Within HSE06, WGd₂O₆ (P2₁2₁2₁, no. 19) is found to have a computed smallest direct gap of 4.95 eV and a computed Eg^SOC of 4.87 eV.
Within r2SCAN+U, Li7Mn5O12 (P-1) is found to have a conduction-band effective mass of 22.00 m_0.